Simulation summary

| Crystal | System | Method | Remark | Isotropic ¹⁷⁷Hf hyperfine coupling a [MHz] | Axial ¹⁷⁷Hf hyperfine coupling b (A∥ = a + 2b) [MHz] |
|---|---|---|---|---|---|
| monoclinic HfO2 | N_{i}-H_{i} pair, charge -1, spin 1/2, about C1 symmetry, nucleus: Hf with 7 O at 2.05 to 2.36 Å and 1 N at 2.32 Å, 2.32 Å from the atom with the most spin | DD-PBE0 on HSE06 geometries | this charge is never the stable one; the isotropic part lacks core polarization | 37.1 | 4.82 |